Calculated properties

Mo2Si6W (Fmmm) by WC → N(E) within ~0.2 eV of E_F 0.079 states/eV per atom
Au3Zr(100) slab (Pmmn), 4.8 Å film by GGA-PBEsol (remark: doubtful) → N(E) within ~0.2 eV of E_F 0.659 states/eV per atom
Al3Ti2Zn (Cmmm) by r²SCAN → N(E) within ~0.2 eV of E_F 0.456 states/eV per atom
Sn3Y5(101) slab (I4/mcm), 8.1 Å film by HSE → N(E) within ~0.2 eV of E_F 0.661 states/eV per atom
GaNi2V(100) slab (I4/mmm), 3.9 Å film by GGA-PBEsol → N(E) within ~0.2 eV of E_F 0.815 states/eV per atom
Hf2NNiZn(100) slab (P4/nmm), 6.8 Å film by r²SCAN → N(E) within ~0.2 eV of E_F 0.564 states/eV per atom
AuCaGa2Pd, thin (100)-oriented layer, about 8 Å thick (on the ordered crystal's own axes), with Cd for the outermost Au by WC → N(E) within ~0.2 eV of E_F 0.558 states/eV per atom
InSc2Se(11-20) slab (R-3m), 3.6 Å film by LDA → N(E) within ~0.2 eV of E_F 1.193 states/eV per atom
BiSc2Te(11-20) slab (R-3m), 4.2 Å film by LDA → N(E) within ~0.2 eV of E_F 0.861 states/eV per atom
monoclinic Co2NiSe4(001) slab, 15.8 Å film by TM → N(E) within ~0.2 eV of E_F 0.841 states/eV per atom
Ag4Sr(100) slab (I4/mmm), 4.3 Å film by LDA (remark: doubtful) → N(E) within ~0.2 eV of E_F 0.204 states/eV per atom
Ag5Al2 (I4/mmm) by LDA → N(E) within ~0.2 eV of E_F 0.257 states/eV per atom
W2CoPt (I4/mmm), (100) surface, 9.4 Å film by BLYP → N(E) within ~0.2 eV of E_F 0.980 states/eV per atom
Ag2BaGa2Mg2 (R-3m) by r2SCAN+SOC → N(E) within ~0.2 eV of E_F 0.527 states/eV per atom
BaRuIrGe2 (I-4m2), (100) surface, 4.3 Å film by r²SCAN (remark: doubtful) → N(E) within ~0.2 eV of E_F 0.819 states/eV per atom
Heusler Pd2SnTi by HSE → N(E) within ~0.2 eV of E_F 0.426 states/eV per atom, Fermi velocity averaged over the Fermi surface 4.823 10⁵ m/s
Mo2Ti(110) slab (I4/mmm), 8.8 Å film by GGA-PBEsol → N(E) within ~0.2 eV of E_F 0.950 states/eV per atom
Al4PdSi(11-20) slab (R-3m), 6.3 Å film by r²SCAN (remark: doubtful) → N(E) within ~0.2 eV of E_F 0.353 states/eV per atom
AgMnSnTe3, thin (001)-oriented layer, about 9 Å thick (on the ordered crystal's own axes) by r²SCAN → N(E) within ~0.2 eV of E_F 0.234 states/eV per atom, spin polarisation near the Fermi level 81.54 %, highest spin magnetic moment among all atomic sites 4.246 μB
La5SiTe4(001) slab (I4/m), 12.7 Å film by HSE → N(E) within ~0.2 eV of E_F 0.426 states/eV per atom
AgAlLaY(110) slab (F-43m), 7.8 Å film by MS-PBEl (remark: doubtful) → N(E) within ~0.2 eV of E_F 0.840 states/eV per atom
Sc4TiN4 (I4/m), (100) surface, 13.9 Å film by WC → N(E) within ~0.2 eV of E_F 0.450 states/eV per atom
Cl2HfTe2(110) slab (C2/m), 10.7 Å film by WC (remark: doubtful) → N(E) within ~0.2 eV of E_F 0.305 states/eV per atom
AsSc4Se4(001) slab (I4/m), 5.4 Å film by BEEF-vdW → N(E) within ~0.2 eV of E_F 0.609 states/eV per atom